Relaxed structures from a DFT study of Al(acac)Cl2 adsorbed on Al-terminated Ni2Al3(10-11)

They can include metastable forms and reference structures, such as a clean host or a free molecule. Learned potentials proposed many of the starting structures, and made any amorphous part.

A slab (Al97C5Cl2H7Ni48O2), relaxed in rev-vdW-DF2 with the first 80 atoms held:
161
Lattice="14.4624 0 0 -5.5086 13.3723 0 0 0 27.5" pbc="T T F"
Al 3.022 0.398 6
Al 11.372 2.069 6
Al 5.26 3.741 6
Al -0.852 5.412 6
Al 7.498 7.084 6
Al 1.386 8.755 6
Al 9.737 10.427 6
Al 3.625 12.099 6
Al 5.679 1.039 6.108
Al 8.526 1.554 6.054
Al -0.432 2.711 6.108
Al 2.414 3.226 6.054
Al 7.918 4.382 6.108
Al 10.764 4.897 6.054
Al 1.806 6.054 6.108
Al 4.652 6.569 6.054
Al 10.156 7.725 6.108
Al -1.46 8.24 6.054
Al 4.044 9.397 6.108
Al 6.891 9.912 6.054
Al -2.068 11.068 6.108
Al 0.779 11.583 6.054
Al 6.283 12.74 6.108
Al -5.333 13.255 6.054
Ni 1.365 1.507 7.418
Ni 9.716 3.178 7.418
Ni 3.604 4.85 7.418
Ni -2.508 6.521 7.418
Ni 5.842 8.193 7.418
Ni -0.27 9.864 7.418
Ni 8.081 11.536 7.418
Ni 1.969 13.207 7.418
Ni 10.133 0.478 7.528
Ni 4.022 2.149 7.528
Ni 12.372 3.821 7.528
Ni 6.26 5.492 7.528
Ni 0.148 7.164 7.528
Ni 8.498 8.835 7.528
Ni 2.386 10.507 7.528
Ni -3.725 12.178 7.528
Al 5.819 0.945 8.839
Al -0.292 2.617 8.839
Al 8.058 4.288 8.839
Al 1.946 5.96 8.839
Al 10.296 7.631 8.839
Al 4.184 9.303 8.839
Al -1.928 10.974 8.839
Al 6.423 12.646 8.839
Al 2.973 0.43 8.892
Al 8.477 1.587 8.946
Al 11.324 2.102 8.892
Al 2.365 3.258 8.946
Al 5.212 3.773 8.892
Al 10.716 4.929 8.946
Al -0.9 5.445 8.892
Al 4.604 6.601 8.946
Al 7.45 7.116 8.892
Al -1.508 8.273 8.946
Al 1.338 8.788 8.892
Al 6.843 9.944 8.946
Al 9.689 10.459 8.892
Al 0.73 11.616 8.946
Al 3.577 12.131 8.892
Al -5.381 13.287 8.946
Ni 10.275 0.383 10.257
Ni 4.163 2.054 10.257
Ni 12.514 3.726 10.257
Ni 6.402 5.397 10.257
Ni 0.29 7.069 10.257
Ni 8.64 8.74 10.257
Ni 2.529 10.412 10.257
Ni -3.583 12.083 10.257
Ni 12.932 1.025 10.366
Ni 6.82 2.696 10.366
Ni 0.708 4.368 10.366
Ni 9.058 6.04 10.366
Ni 2.946 7.711 10.366
Ni -3.166 9.383 10.366
Ni 5.185 11.054 10.366
Ni -0.927 12.726 10.366
Al 10.846 4.838 11.634
Al -1.384 8.174 11.64
Al 0.853 11.542 11.631
Al -5.254 13.2 11.639
Al 5.791 0.964 11.723
Al 8.608 1.493 11.656
Al -0.314 2.63 11.72
Al 2.5 3.179 11.654
Al 8.035 4.307 11.713
Al 1.915 5.99 11.743
Al 4.738 6.519 11.678
Al 7.399 7.144 11.743
Al 10.256 7.651 11.726
Al 4.167 9.311 11.717
Al 6.978 9.843 11.693
Al -1.957 10.995 11.697
Al 6.408 12.657 11.713
Al 2.937 0.455 11.783
Al 11.293 2.124 11.787
Al 5.174 3.801 11.774
Al -0.933 5.463 11.778
Al 1.287 8.817 11.755
Al 9.649 10.491 11.755
Al 3.534 12.156 11.793
Ni 13.127 0.892 13.22
Ni 6.987 2.598 13.181
Ni 0.886 4.252 13.21
Ni 9.258 5.908 13.186
Ni 3.126 7.604 13.245
Ni -3.003 9.259 13.167
Ni -0.399 9.919 13.231
Ni 5.329 10.951 13.189
Ni -0.754 12.605 13.213
Ni 1.286 1.57 13.292
Ni 9.632 3.231 13.274
Ni 3.545 4.93 13.312
Ni -2.582 6.561 13.275
Ni 5.759 8.27 13.31
Ni 7.997 11.55 13.286
Ni 1.879 13.268 13.283
Al 2.689 3.066 14.438
Al 11.076 4.673 14.409
Al 7.558 7.125 14.401
Al -1.248 8.095 14.439
Al 1.339 8.721 14.438
Al 9.7 10.32 14.44
Al -2.195 11.127 14.441
Al 1.079 11.35 14.359
Al -5.008 13.014 14.382
Al 3.064 0.414 14.498
Al 5.64 1.088 14.49
Al 8.73 1.417 14.458
Al 11.349 1.98 14.497
Al -0.54 2.771 14.47
Al 5.299 3.762 14.477
Al 7.852 4.455 14.473
Al -0.804 5.437 14.491
Al 1.773 6.083 14.522
Al 4.908 6.456 14.542
Al 10.139 7.724 14.508
Al 3.935 9.477 14.501
Al 6.281 12.725 14.485
Al 7.023 9.809 14.623
Al 3.648 12.156 14.57
O 4.018 9.859 16.38
O 6.663 10.006 16.531
C 3.945 11.357 16.542
C 6.493 11.372 16.926
H 8.604 11.788 16.972
C 5.237 11.912 16.968
Cl 5.01 6.937 17.078
H 1.863 11.268 17.117
Al 5.302 9.091 17.359
H 5.176 12.918 17.395
C 2.813 11.666 17.509
C 7.699 11.952 17.582
H 2.703 12.755 17.625
H 7.574 13.03 17.754
H 2.987 11.222 18.504
H 7.866 11.454 18.553
Cl 5.37 9.432 19.441

A slab (Al97C5Cl2H7Ni48O2), relaxed in rev-vdW-DF2 with the first 80 atoms held:
161
Lattice="14.4624 0 0 -5.5086 13.3723 0 0 0 27.5" pbc="T T F"
Al 3.022 0.398 6
Al 11.372 2.069 6
Al 5.26 3.741 6
Al -0.852 5.412 6
Al 7.498 7.084 6
Al 1.386 8.755 6
Al 9.737 10.427 6
Al 3.625 12.099 6
Al 5.679 1.039 6.108
Al 8.526 1.554 6.054
Al -0.432 2.711 6.108
Al 2.414 3.226 6.054
Al 7.918 4.382 6.108
Al 10.764 4.897 6.054
Al 1.806 6.054 6.108
Al 4.652 6.569 6.054
Al 10.156 7.725 6.108
Al -1.46 8.24 6.054
Al 4.044 9.397 6.108
Al 6.891 9.912 6.054
Al -2.068 11.068 6.108
Al 0.779 11.583 6.054
Al 6.283 12.74 6.108
Al -5.333 13.255 6.054
Ni 1.365 1.507 7.418
Ni 9.716 3.178 7.418
Ni 3.604 4.85 7.418
Ni -2.508 6.521 7.418
Ni 5.842 8.193 7.418
Ni -0.27 9.864 7.418
Ni 8.081 11.536 7.418
Ni 1.969 13.207 7.418
Ni 10.133 0.478 7.528
Ni 4.022 2.149 7.528
Ni 12.372 3.821 7.528
Ni 6.26 5.492 7.528
Ni 0.148 7.164 7.528
Ni 8.498 8.835 7.528
Ni 2.386 10.507 7.528
Ni -3.725 12.178 7.528
Al 5.819 0.945 8.839
Al -0.292 2.617 8.839
Al 8.058 4.288 8.839
Al 1.946 5.96 8.839
Al 10.296 7.631 8.839
Al 4.184 9.303 8.839
Al -1.928 10.974 8.839
Al 6.423 12.646 8.839
Al 2.973 0.43 8.892
Al 8.477 1.587 8.946
Al 11.324 2.102 8.892
Al 2.365 3.258 8.946
Al 5.212 3.773 8.892
Al 10.716 4.929 8.946
Al -0.9 5.445 8.892
Al 4.604 6.601 8.946
Al 7.45 7.116 8.892
Al -1.508 8.273 8.946
Al 1.338 8.788 8.892
Al 6.843 9.944 8.946
Al 9.689 10.459 8.892
Al 0.73 11.616 8.946
Al 3.577 12.131 8.892
Al -5.381 13.287 8.946
Ni 10.275 0.383 10.257
Ni 4.163 2.054 10.257
Ni 12.514 3.726 10.257
Ni 6.402 5.397 10.257
Ni 0.29 7.069 10.257
Ni 8.64 8.74 10.257
Ni 2.529 10.412 10.257
Ni -3.583 12.083 10.257
Ni 12.932 1.025 10.366
Ni 6.82 2.696 10.366
Ni 0.708 4.368 10.366
Ni 9.058 6.04 10.366
Ni 2.946 7.711 10.366
Ni -3.166 9.383 10.366
Ni 5.185 11.054 10.366
Ni -0.927 12.726 10.366
Al 8.606 1.503 11.629
Al 10.845 4.829 11.647
Al -1.399 8.193 11.625
Al 6.958 9.85 11.642
Al 5.798 0.969 11.711
Al 2.497 3.182 11.681
Al 5.156 3.805 11.738
Al 8.014 4.309 11.734
Al 1.924 5.971 11.724
Al 4.739 6.507 11.687
Al 7.416 7.147 11.749
Al 10.272 7.652 11.702
Al 1.27 8.823 11.722
Al -1.967 10.997 11.717
Al 0.87 11.534 11.666
Al 6.403 12.645 11.72
Al -5.25 13.206 11.655
Al 2.933 0.463 11.773
Al 11.294 2.116 11.781
Al -0.326 2.652 11.754
Al -0.948 5.473 11.759
Al 4.132 9.338 11.77
Al 9.645 10.48 11.783
Al 3.551 12.167 11.78
Ni 13.107 0.901 13.213
Ni 7.032 2.562 13.201
Ni 9.226 5.918 13.164
Ni 3.091 7.611 13.183
Ni 5.772 8.198 13.246
Ni -2.976 9.258 13.233
Ni -0.368 9.946 13.247
Ni -0.774 12.637 13.165
Ni 1.31 1.589 13.311
Ni 9.646 3.211 13.277
Ni 0.894 4.268 13.27
Ni 3.51 4.935 13.312
Ni -2.621 6.583 13.254
Ni 5.371 10.89 13.271
Ni 7.995 11.597 13.298
Ni 1.878 13.257 13.274
Al -1.062 7.986 14.332
Al 8.893 1.272 14.385
Al 5.337 3.81 14.391
Al -0.917 5.337 14.443
Al 7.456 6.966 14.432
Al 10.023 7.787 14.439
Al 1.47 8.909 14.393
Al 7.226 9.653 14.382
Al 6.118 12.815 14.449
Al -5.061 13.095 14.438
Al 3.056 0.421 14.481
Al 5.602 1.125 14.465
Al 11.441 2.116 14.496
Al -0.443 2.717 14.54
Al 2.692 3.11 14.543
Al 7.922 4.373 14.521
Al 10.953 4.765 14.455
Al 1.656 6.187 14.524
Al 9.778 10.445 14.496
Al -2.115 11.13 14.484
Al 0.906 11.496 14.504
Al 3.537 11.903 14.468
Al 4.785 6.475 14.608
Al 4.156 9.263 14.668
O 4.38 6.844 16.423
O 1.759 6.403 16.483
C 4.097 8.325 16.596
C 1.603 7.763 16.904
H -0.544 7.639 17.014
C 2.708 8.561 17.012
Cl 3.022 3.618 17.093
H 6.149 8.734 17.14
Al 3.229 5.79 17.347
C 5.138 8.888 17.549
H 2.532 9.545 17.458
C 0.307 8.023 17.6
H 4.984 9.972 17.675
H 0.165 9.097 17.78
H 5.092 8.409 18.541
H 0.297 7.496 18.57
Cl 3.324 6.138 19.428

A slab (Al97C5Cl2H7Ni48O2), relaxed in rev-vdW-DF2 with the first 80 atoms held:
161
Lattice="14.4624 0 0 -5.5086 13.3723 0 0 0 27.5" pbc="T T F"
Al 3.022 0.398 6
Al 11.372 2.069 6
Al 5.26 3.741 6
Al -0.852 5.412 6
Al 7.498 7.084 6
Al 1.386 8.755 6
Al 9.737 10.427 6
Al 3.625 12.099 6
Al 5.679 1.039 6.108
Al 8.526 1.554 6.054
Al -0.432 2.711 6.108
Al 2.414 3.226 6.054
Al 7.918 4.382 6.108
Al 10.764 4.897 6.054
Al 1.806 6.054 6.108
Al 4.652 6.569 6.054
Al 10.156 7.725 6.108
Al -1.46 8.24 6.054
Al 4.044 9.397 6.108
Al 6.891 9.912 6.054
Al -2.068 11.068 6.108
Al 0.779 11.583 6.054
Al 6.283 12.74 6.108
Al -5.333 13.255 6.054
Ni 1.365 1.507 7.418
Ni 9.716 3.178 7.418
Ni 3.604 4.85 7.418
Ni -2.508 6.521 7.418
Ni 5.842 8.193 7.418
Ni -0.27 9.864 7.418
Ni 8.081 11.536 7.418
Ni 1.969 13.207 7.418
Ni 10.133 0.478 7.528
Ni 4.022 2.149 7.528
Ni 12.372 3.821 7.528
Ni 6.26 5.492 7.528
Ni 0.148 7.164 7.528
Ni 8.498 8.835 7.528
Ni 2.386 10.507 7.528
Ni -3.725 12.178 7.528
Al 5.819 0.945 8.839
Al -0.292 2.617 8.839
Al 8.058 4.288 8.839
Al 1.946 5.96 8.839
Al 10.296 7.631 8.839
Al 4.184 9.303 8.839
Al -1.928 10.974 8.839
Al 6.423 12.646 8.839
Al 2.973 0.43 8.892
Al 8.477 1.587 8.946
Al 11.324 2.102 8.892
Al 2.365 3.258 8.946
Al 5.212 3.773 8.892
Al 10.716 4.929 8.946
Al -0.9 5.445 8.892
Al 4.604 6.601 8.946
Al 7.45 7.116 8.892
Al -1.508 8.273 8.946
Al 1.338 8.788 8.892
Al 6.843 9.944 8.946
Al 9.689 10.459 8.892
Al 0.73 11.616 8.946
Al 3.577 12.131 8.892
Al -5.381 13.287 8.946
Ni 10.275 0.383 10.257
Ni 4.163 2.054 10.257
Ni 12.514 3.726 10.257
Ni 6.402 5.397 10.257
Ni 0.29 7.069 10.257
Ni 8.64 8.74 10.257
Ni 2.529 10.412 10.257
Ni -3.583 12.083 10.257
Ni 12.932 1.025 10.366
Ni 6.82 2.696 10.366
Ni 0.708 4.368 10.366
Ni 9.058 6.04 10.366
Ni 2.946 7.711 10.366
Ni -3.166 9.383 10.366
Ni 5.185 11.054 10.366
Ni -0.927 12.726 10.366
Al 8.61 1.495 11.623
Al 4.726 6.499 11.648
Al 6.963 9.844 11.635
Al -5.254 13.209 11.649
Al 2.914 0.469 11.736
Al 5.795 0.965 11.707
Al -0.315 2.631 11.707
Al 2.508 3.174 11.685
Al 8.042 4.305 11.707
Al 10.848 4.853 11.654
Al 1.937 5.971 11.709
Al 10.272 7.663 11.736
Al -1.382 8.204 11.66
Al 4.149 9.317 11.735
Al 0.869 11.511 11.661
Al 3.551 12.149 11.738
Al 6.394 12.659 11.7
Al 11.282 2.132 11.774
Al 5.186 3.797 11.828
Al -0.943 5.484 11.774
Al 7.418 7.132 11.788
Al 1.296 8.801 11.775
Al 9.635 10.481 11.763
Al -1.979 11.007 11.763
Ni -0.758 12.643 13.148
Ni 13.076 0.909 13.189
Ni 7 2.563 13.176
Ni 0.843 4.279 13.174
Ni 9.224 5.922 13.223
Ni 3.138 7.586 13.209
Ni 5.375 10.912 13.196
Ni 7.972 11.605 13.247
Ni 1.937 13.216 13.2
Ni 1.29 1.592 13.275
Ni 9.624 3.248 13.278
Ni 3.492 4.863 13.313
Ni -2.597 6.596 13.292
Ni 5.769 8.211 13.293
Ni -2.965 9.297 13.282
Ni -0.337 9.939 13.296
Al 3.042 0.445 14.436
Al 8.837 1.328 14.362
Al 11.009 4.737 14.442
Al 4.948 6.29 14.42
Al -1.149 8.064 14.436
Al 7.21 9.715 14.401
Al 9.792 10.52 14.448
Al 3.601 11.998 14.422
Al -5.096 13.119 14.416
Al 5.829 0.97 14.489
Al 11.388 2.084 14.487
Al -0.504 2.742 14.462
Al 7.754 4.412 14.451
Al -0.856 5.396 14.488
Al 1.716 6.136 14.452
Al 7.52 7.061 14.513
Al 10.066 7.816 14.486
Al 1.459 8.828 14.473
Al 4.054 9.387 14.522
Al 0.936 11.5 14.537
Al 6.17 12.794 14.451
Al 2.444 3.171 14.632
Al 5.155 3.543 14.593
Al -2.01 11.144 14.632
O 3.369 0.211 16.285
O 5.958 0.756 16.343
C -1.808 12.151 16.536
Al 4.343 1.726 16.785
Cl 2.236 3.087 16.916
C -0.406 11.962 16.929
C 0.639 12.846 16.862
H 2.781 13.042 17.019
H -3.811 11.742 17.244
H -0.193 11.01 17.427
C -2.773 11.646 17.6
C 1.919 12.696 17.616
H -2.585 10.582 17.817
H 2.092 11.655 17.921
H -2.669 12.222 18.535
H 1.867 13.333 18.515
Cl 4.707 1.893 18.891

A slab (Al97C5Cl2H7Ni48O2), relaxed in rev-vdW-DF2 with the first 80 atoms held:
161
Lattice="14.4624 0 0 -5.5086 13.3723 0 0 0 27.5" pbc="T T F"
Al 3.022 0.398 6
Al 11.372 2.069 6
Al 5.26 3.741 6
Al -0.852 5.412 6
Al 7.498 7.084 6
Al 1.386 8.755 6
Al 9.737 10.427 6
Al 3.625 12.099 6
Al 5.679 1.039 6.108
Al 8.526 1.554 6.054
Al -0.432 2.711 6.108
Al 2.414 3.226 6.054
Al 7.918 4.382 6.108
Al 10.764 4.897 6.054
Al 1.806 6.054 6.108
Al 4.652 6.569 6.054
Al 10.156 7.725 6.108
Al -1.46 8.24 6.054
Al 4.044 9.397 6.108
Al 6.891 9.912 6.054
Al -2.068 11.068 6.108
Al 0.779 11.583 6.054
Al 6.283 12.74 6.108
Al -5.333 13.255 6.054
Ni 1.365 1.507 7.418
Ni 9.716 3.178 7.418
Ni 3.604 4.85 7.418
Ni -2.508 6.521 7.418
Ni 5.842 8.193 7.418
Ni -0.27 9.864 7.418
Ni 8.081 11.536 7.418
Ni 1.969 13.207 7.418
Ni 10.133 0.478 7.528
Ni 4.022 2.149 7.528
Ni 12.372 3.821 7.528
Ni 6.26 5.492 7.528
Ni 0.148 7.164 7.528
Ni 8.498 8.835 7.528
Ni 2.386 10.507 7.528
Ni -3.725 12.178 7.528
Al 5.819 0.945 8.839
Al -0.292 2.617 8.839
Al 8.058 4.288 8.839
Al 1.946 5.96 8.839
Al 10.296 7.631 8.839
Al 4.184 9.303 8.839
Al -1.928 10.974 8.839
Al 6.423 12.646 8.839
Al 2.973 0.43 8.892
Al 8.477 1.587 8.946
Al 11.324 2.102 8.892
Al 2.365 3.258 8.946
Al 5.212 3.773 8.892
Al 10.716 4.929 8.946
Al -0.9 5.445 8.892
Al 4.604 6.601 8.946
Al 7.45 7.116 8.892
Al -1.508 8.273 8.946
Al 1.338 8.788 8.892
Al 6.843 9.944 8.946
Al 9.689 10.459 8.892
Al 0.73 11.616 8.946
Al 3.577 12.131 8.892
Al -5.381 13.287 8.946
Ni 10.275 0.383 10.257
Ni 4.163 2.054 10.257
Ni 12.514 3.726 10.257
Ni 6.402 5.397 10.257
Ni 0.29 7.069 10.257
Ni 8.64 8.74 10.257
Ni 2.529 10.412 10.257
Ni -3.583 12.083 10.257
Ni 12.932 1.025 10.366
Ni 6.82 2.696 10.366
Ni 0.708 4.368 10.366
Ni 9.058 6.04 10.366
Ni 2.946 7.711 10.366
Ni -3.166 9.383 10.366
Ni 5.185 11.054 10.366
Ni -0.927 12.726 10.366
Al 10.845 4.846 11.629
Al -1.38 8.172 11.648
Al 0.839 11.536 11.625
Al -5.267 13.193 11.642
Al 5.779 0.968 11.717
Al 8.617 1.504 11.666
Al -0.312 2.616 11.72
Al 2.497 3.176 11.655
Al 8.037 4.312 11.711
Al 4.735 6.524 11.68
Al 7.395 7.148 11.739
Al 10.252 7.653 11.734
Al 4.163 9.313 11.724
Al 6.978 9.85 11.687
Al 9.654 10.49 11.75
Al -1.952 10.995 11.701
Al 3.509 12.166 11.722
Al 2.93 0.451 11.783
Al 11.298 2.138 11.78
Al 5.171 3.806 11.773
Al -0.93 5.459 11.781
Al 1.912 5.995 11.754
Al 1.291 8.816 11.759
Al 6.371 12.681 11.77
Ni 6.974 2.608 13.166
Ni 0.883 4.244 13.212
Ni 9.27 5.905 13.201
Ni -2.999 9.262 13.164
Ni 5.328 10.954 13.183
Ni 8.009 11.541 13.248
Ni -0.738 12.6 13.233
Ni 1.87 13.288 13.247
Ni 13.117 0.86 13.272
Ni 1.279 1.567 13.298
Ni 9.624 3.228 13.274
Ni 3.548 4.931 13.31
Ni -2.578 6.554 13.277
Ni 3.132 7.609 13.268
Ni 5.749 8.278 13.311
Ni -0.383 9.925 13.254
Al 1.174 11.328 14.332
Al -0.597 2.786 14.449
Al 2.685 3.065 14.438
Al 11.131 4.615 14.385
Al 7.577 7.156 14.391
Al 1.32 8.678 14.441
Al 9.692 10.308 14.433
Al -2.202 11.13 14.439
Al 3.705 12.248 14.394
Al -4.999 12.996 14.383
Al 3.062 0.415 14.496
Al 5.632 1.099 14.485
Al 8.654 1.465 14.503
Al 11.285 1.876 14.468
Al 5.294 3.762 14.481
Al 7.839 4.469 14.464
Al -0.783 5.46 14.495
Al 1.796 6.059 14.54
Al 4.932 6.451 14.54
Al 10.162 7.716 14.522
Al -1.273 8.108 14.455
Al 3.894 9.526 14.523
Al 7.02 9.82 14.611
Al 6.39 12.607 14.668
O 6.611 10.191 16.425
O 3.992 9.739 16.482
C 6.322 11.671 16.596
C 3.829 11.098 16.9
H 1.685 10.943 17.018
C 4.93 11.902 17.007
Cl 5.267 6.961 17.096
H 8.37 12.091 17.148
Al 5.464 9.133 17.349
H 4.75 12.887 17.449
C 2.531 11.352 17.594
C 7.356 12.239 17.554
H 7.196 13.321 17.68
H 2.371 12.428 17.752
H 7.309 11.758 18.545
H 2.532 10.847 18.575
Cl 5.554 9.487 19.429
